Computed values

HSE06 with spin-orbit coupling gives PdGeS (space group Pca21) a minimum direct gap minus fundamental gap from HSE06 with spin-orbit coupling of 0.44 eV and an E_g(HSE06) − E_g(HSE06+SOC) of 0.01 eV.

HSE06 with spin-orbit coupling predicts that K2PdAs2 (space group No. 63) has a minimum direct gap minus fundamental gap from HSE06 with spin-orbit coupling of 0.09 eV and an E_g(HSE06) − E_g(HSE06+SOC) of 0.01 eV.

HSE06 with spin-orbit coupling predicts that KSbS2 (space group No. 14) has a minimum direct gap minus fundamental gap from HSE06 with spin-orbit coupling of 0.00 eV and an E_g(HSE06) − E_g(HSE06+SOC) of 0.01 eV.

HSE06 with spin-orbit coupling gives SnGeSe3 (space group Cmc21) a minimum direct gap minus fundamental gap from HSE06 with spin-orbit coupling of 0.13 eV and an E_g(HSE06) − E_g(HSE06+SOC) of 0.09 eV.

HSE06 with spin-orbit coupling gives AgInGeSe4 (space group No. 82) a minimum direct gap minus fundamental gap from HSE06 with spin-orbit coupling of 0.00 eV and an E_g(HSE06) − E_g(HSE06+SOC) of 0.12 eV.

HSE06 with spin-orbit coupling predicts that PdSiS (space group Pca21) has a minimum direct gap minus fundamental gap from HSE06 with spin-orbit coupling of 0.42 eV and an E_g(HSE06) − E_g(HSE06+SOC) of 0.01 eV.

HSE06 with spin-orbit coupling predicts that ZnAl2SiP4 (space group No. 17) has a minimum direct gap minus fundamental gap from HSE06 with spin-orbit coupling of 0.00 eV and an E_g(HSE06) − E_g(HSE06+SOC) of 0.01 eV.

HSE06 with spin-orbit coupling predicts that beta-zirconium nitride chloride has a minimum direct gap minus fundamental gap from HSE06 with spin-orbit coupling of 0.45 eV and an E_g(HSE06) − E_g(HSE06+SOC) of 0.00 eV.

HSE06 with spin-orbit coupling gives defect chalcopyrite HgGa2Te4 (space group I-4) a minimum direct gap minus fundamental gap from HSE06 with spin-orbit coupling of 0.00 eV and an E_g(HSE06) − E_g(HSE06+SOC) of 0.32 eV.

HSE06 with spin-orbit coupling predicts that KAg3Se2 (space group No. 12) has a minimum direct gap minus fundamental gap from HSE06 with spin-orbit coupling of 0.04 eV and an E_g(HSE06) − E_g(HSE06+SOC) of 0.01 eV.

HSE06 with spin-orbit coupling gives AgAuBr2 (space group No. 12) a minimum direct gap minus fundamental gap from HSE06 with spin-orbit coupling of 0.42 eV and an E_g(HSE06) − E_g(HSE06+SOC) of 0.04 eV.

HSE06 with spin-orbit coupling predicts that HgIn4P4S (space group R3m) has a minimum direct gap minus fundamental gap from HSE06 with spin-orbit coupling of 0.00 eV and an E_g(HSE06) − E_g(HSE06+SOC) of 0.05 eV.